Calculated properties

AuMo2S4Br in Cmm2 | r2SCAN+rVV10 | cell volume per atom: 20.9 A^3/atom
Cs₄SnF₆ in Cm, no. 8 | rVV10 | cell volume per atom: 24.8 A^3/atom